Computed values

the reaction WCl* → W* + Cl* on Si-terminated tetragonal WSi2(112) precovered with 12.1 Si per nm², 1.24 nm² cell by harmonic transition-state theory on optB88-vdW//rev-vdW-DF2 (remark: the same calculation in rev-vdW-DF2 missed its lab check on clean surfaces' barriers; the surface itself rearranges) => log10 k$_{f}$(200 °C) in s⁻¹ 7.5, log10 k$_{f}$(300 °C) in s⁻¹ 8.4, log10 k$_{f}$(400 °C) in s⁻¹ 9.0
amorphous Ga-Zn oxide (Ga:Zn = 1:1), Zn atom (bonded to 4 O; to 5 O without the defect; 2.28 Å from the defect) at an O vacancy (charge +2; the missing O was bonded to 2 Ga and 2 Zn; nearest metals Ga at 1.9 Å, Zn at 2.2 Å, Zn at 2.3 Å, Ga at 3.3 Å and Zn at 3.6 Å) by LAK on r²SCAN geometries (remark: such values missed their lab check; a learned potential made the glass; includes a lasting rearrangement of the glass) => zinc-67 quadrupolar coupling C_Q 18.7 MHz
aqueous cleavage of the Si-C bond of SiF3-CH2SiH3 (a cluster model of SiC or SiCO) by F⁻ with NH4⁺, with 3 extra water molecules treated explicitly, 1 mol L⁻¹ preassembled etchant, via an associative pathway by ωB97M-V/C-PCM//B3LYP-D4 (remark: this method missed its lab check) => Gibbs free energy of association of the separated reactants into the reactant complex at 25 °C 51.0 kJ mol⁻¹, Gibbs energy of the first transition state relative to the separated reactants (Si-F forms and Si-O forms, 25 °C) 81.8 kJ/mol, G$_{rel}$ of the intermediate (adduct, 25 °C, separated reactants as reference) 10.7 kJ mol⁻¹, ΔG$_{TS2}$ relative to the free reactants (Si-C breaking with H transfer, T = 25 °C) 115.4 kJ mol⁻¹, ΔG of the product complex vs. separated reactants (25 °C) -103.7 kJ mol⁻¹
reaction Ru(CH3)Cp(CO)2* → Ru(cyclo[CCHCHCHCH])(CH3)(CO)2* + H* on Ru(0001) precovered with 6.3 CH3 per nm², in-plane cell area 1.59 nm² by r²SCAN+rVV10//rev-vdW-DF2 (remark: the same calculation in rev-vdW-DF2 missed its lab check on clean surfaces' barriers; the layer rearranges into a higher form than its reference, and a lower one may exist; the search may have missed a lower arrangement of the layer) => E$_{TS}$ − E$_{IS}$, with the adsorbed reactant as initial state 0.52 eV, transition-state destabilization relative to the clean surface, both energies referenced to the gas (positive = less stable) 2.05 eV
the reaction CH3N(CH2)CH2CH2N(CH3)CH3* → CH3N(CH)CH2CH2N(CH3)CH3* + H* on Al-terminated Ni2Al3(10-11) by r²SCAN+rVV10//rev-vdW-DF2 (remark: not checked against measurements) => surface reaction energy ΔE, each adsorbate in its own cell 0.13 eV
gas-phase oxygen transfer Ir(hfac)(CO) + N2O → IrO(hfac)(CO) + N2, hfac: hexafluoroacetylacetonate by ωB97M-V//ωB97X-D3(BJ) (remark: this method missed its lab check on activation energies; strong spin-orbit coupling is left out; a far lower saddle may exist) => Δ‡H at 298 K (singlet PES, referenced to separated reactants) -5.6 kJ mol⁻¹
HfO2 (Pca21), Al on Hf's site next to Ta on Hf's site, charge +1, spin 1/2, about C1 symmetry, nucleus: Hf with 7 O at 2.01 to 2.33 Å, 2.33 Å from the atom with the most spin by PBEsol on HSE06 geometries (remark: the electron may be partly the host's own) => Voronoi spin population of the atom -0.005 electrons
non-crystalline In–Ga–Zn oxide with [In]:[Ga]:[Zn] = 1:4:1, Zn atom (bonded to 4 O; 3.19 Å from the defect) at an O vacancy holding two H (charge +2; as one H on metal and a hydroxyl; the missing O was bonded to 1 In, 1 Ga and 1 Zn; nearest metals Ga at 2.1 Å, Zn at 2.2 Å, In at 2.7 Å, Ga at 2.8 Å and Zn at 3.1 Å) by LAK on r²SCAN geometries (remark: such values missed their lab check; a learned potential made the glass) => zinc-67 quadrupolar coupling C_Q 9.1 MHz
gaseous Nb(iPr)F4⁺, doublet, cation of: tetrafluoro(isopropyl)niobium by ωB97X-D3(BJ) => ZPE 2.750 eV
B diffusion along the Σ11 (113)[1-10] symmetric tilt grain boundary in bcc Mo by PBEsol (remark: the same calculation in r2SCAN missed its lab check) => segregation energy, E$_{seg}$, with respect to the most stable bulk site in Mo (negative for attraction) -3.74 eV
θ-Al$_{2}$O$_{3}$, H–Si complex ($\mathrm{H_{i}}$–$\mathrm{Si_{Al}}$), charge 0, C1 symmetry, local vibrational mode: the highest of 3, mainly a stretch of Si-H by r2SCAN => change in harmonic wavenumber upon deuteration at the defect's H site -631.3 cm-1, harmonic H/D frequency ratio with the defect's H replaced by D 1.397
gas-phase ligand exchange between WO$_{2}$(C$_{2}$H$_{5}$)Cl and Zn(C$_{2}$H$_{5}$)$_{2}$ to form WO$_{2}$(C$_{2}$H$_{5}$)$_{2}$ and Zn(C$_{2}$H$_{5}$)Cl by ωB97X-D3(BJ) => length of the reacting W–Cl bond in the first reactant 2.27 Å, Mayer's bond order for the reacting tungsten-chlorine bond in the first-listed reactant 1.07, Hirshfeld charge of W in the first reactant 0.78 e, second reactant's reacting Zn–C bond length 1.96 Å, Zn–C Mayer bond order in the second reactant (reacting bond) 0.97, Hirshfeld charge at the Zn center of the second reactant 0.48 e
the reaction Co(iPr-dad)2* → Co(CH3CH(CH3)NCHCNCH(CH3)CH3)(iPr-dad)* + H* on Co/Si-terminated CoSi(100) precovered with 20.5 Co per nm², 1.56 nm² cell, iPr-dad: 1,4-diisopropyl-1,4-diazabutadiene by harmonic transition-state theory on RPBE//rev-vdW-DF2 (remark: may include the slab's own magnetism; the surface itself rearranges; DFT didn't follow the whole path; may be too fast, as any rise to the separated fragments isn't counted) => log10 k$_{f}$(200 °C) in s⁻¹ 4.8, log10 k$_{f}$(300 °C) in s⁻¹ 6.2, log10 k$_{f}$(400 °C) in s⁻¹ 7.2
Si-O hydrolysis in Si(NH$_{2}$)$_{2}$(OH)-OSiH$_{3}$ (SiON cluster model, aqueous, NH$_{3}$-assisted), microsolvated by 3 extra waters, 1 mol/L etchant, associative route by PBE0-D3(BJ)/SMD//B3LYP-D4 (remark: this method missed its lab check) => Gibbs free energy change for forming the third intermediate (adduct) from the isolated reactants at 25 °C -7.8 kJ mol⁻¹, G$_{rel}$ of the 4th TS (2 hydrogen transfers, 25 °C, zero at separated reactants) 23.3 kJ mol⁻¹, G(INT4, adduct) − G(separated reactants) at 25 °C 10.2 kJ mol⁻¹, Gibbs energy of the fifth transition state relative to the separated reactants (Si-O forms, 25 °C) 59.2 kJ/mol, Gibbs free energy of the fifth intermediate (adduct) relative to the separated reactants at 25 °C -9.9 kJ mol⁻¹, Gibbs free energy of TS6 (Si-O bond cleavage) relative to the separated reactants at 25 °C 49.7 kJ mol⁻¹
GaN, vacancy–In complex (VGa–InGa), total magnetic moment 1 μB for q = -2 and 0 μB for q = -3 by r2SCAN => ΔQ in the one-dimensional configuration coordinate diagram (-2/-3) 1.43 amu^½ Å, largest atom displacement on changing charge state, -2/-3 0.08 Å
clean C54-TiSi$_{2}$(001) slab, surface Si atom (bonded to 2 Si and 4 Ti, and to Si of the adsorbate; 0.1 Å above the adsorbate-free surface's top heavy atom; one of 2 alike) beside intact adsorbed SiH3, at a coverage of 0.64/nm² by PBEsol ΔSCF on r²SCAN+rVV10 geometries (remark: its lab check passed, but had no case like this; the thin slab distorts; the surface is metastable, as it has a lower form) => Si 2p3/2 BE (vs. E$_{F}$, one-point calibration to experiment) 99.37 eV, ΔE$_{B}$(Si 2p3/2) relative to the substrate line 0.21 eV